Calculated properties

ThB6 (Pm-3m) by r2SCAN -> intensity reflection coefficient at 450 nm 29 %, intensity reflection coefficient at 550 nm 27 %, intensity reflection coefficient at 633 nm 39 %, intensity reflection coefficient at 650 nm 41 %
SrPt5Si2 (Immm) by r2SCAN -> intensity reflection coefficient at 450 nm 53 %, intensity reflection coefficient at 550 nm 53 %, intensity reflection coefficient at 633 nm 56 %, intensity reflection coefficient at 650 nm 57 %
Ge₃Ni₂Y₂ (Cmcm) by r2SCAN -> intensity reflection coefficient at 450 nm 45 %, intensity reflection coefficient at 550 nm 50 %, intensity reflection coefficient at 633 nm 49 %, intensity reflection coefficient at 650 nm 49 %
CaCu₂Sn (P6₃/mmc) by r2SCAN -> intensity reflection coefficient at 450 nm 45 %, intensity reflection coefficient at 550 nm 46 %, intensity reflection coefficient at 633 nm 55 %, intensity reflection coefficient at 650 nm 57 %
Sc4NiPt2Zn (R-3m) by r2SCAN -> intensity reflection coefficient at 450 nm 29 %, intensity reflection coefficient at 550 nm 33 %, intensity reflection coefficient at 633 nm 45 %, intensity reflection coefficient at 650 nm 48 %
Ag₃S₃Te (P2₁/m) by r2SCAN -> intensity reflection coefficient at 450 nm 33 %, intensity reflection coefficient at 550 nm 36 %, intensity reflection coefficient at 633 nm 30 %, intensity reflection coefficient at 650 nm 28 %
ZrRh7 (Fm-3m) by r2SCAN -> intensity reflection coefficient at 450 nm 65 %, intensity reflection coefficient at 550 nm 73 %, intensity reflection coefficient at 633 nm 77 %, intensity reflection coefficient at 650 nm 78 %
Y4Rh3 (R-3m) by r2SCAN -> intensity reflection coefficient at 450 nm 38 %, intensity reflection coefficient at 550 nm 51 %, intensity reflection coefficient at 633 nm 55 %, intensity reflection coefficient at 650 nm 56 %
Mo₆Nb₂Ti (P1̄) by r2SCAN -> intensity reflection coefficient at 450 nm 60 %, intensity reflection coefficient at 550 nm 60 %, intensity reflection coefficient at 633 nm 62 %, intensity reflection coefficient at 650 nm 63 %
GaNi₆V (P4/mmm) by r2SCAN -> intensity reflection coefficient at 450 nm 65 %, intensity reflection coefficient at 550 nm 70 %, intensity reflection coefficient at 633 nm 69 %, intensity reflection coefficient at 650 nm 70 %
MgHf4Zn (P4/mmm) by r2SCAN -> intensity reflection coefficient at 450 nm 52 %, intensity reflection coefficient at 550 nm 54 %, intensity reflection coefficient at 633 nm 56 %, intensity reflection coefficient at 650 nm 57 %
Mg2Rh3In2 (R-3m) by r2SCAN -> intensity reflection coefficient at 450 nm 42 %, intensity reflection coefficient at 550 nm 58 %, intensity reflection coefficient at 633 nm 63 %, intensity reflection coefficient at 650 nm 63 %
Ca₂CuNi₃ (R3̄m) by r2SCAN -> intensity reflection coefficient at 450 nm 50 %, intensity reflection coefficient at 550 nm 56 %, intensity reflection coefficient at 633 nm 63 %, intensity reflection coefficient at 650 nm 63 %
Ba₂FeCmO₆ (Fm3̄m) by r²SCAN+U -> intensity reflection coefficient at 450 nm 9 %, intensity reflection coefficient at 550 nm 10 %, intensity reflection coefficient at 633 nm 28 %, intensity reflection coefficient at 650 nm 31 %
Al₆ScY (P6̄m2) by r2SCAN -> intensity reflection coefficient at 450 nm 61 %, intensity reflection coefficient at 550 nm 58 %, intensity reflection coefficient at 633 nm 59 %, intensity reflection coefficient at 650 nm 59 %
GePdSr₂ (Amm2) by r2SCAN -> intensity reflection coefficient at 450 nm 40 %, intensity reflection coefficient at 550 nm 43 %, intensity reflection coefficient at 633 nm 50 %, intensity reflection coefficient at 650 nm 50 %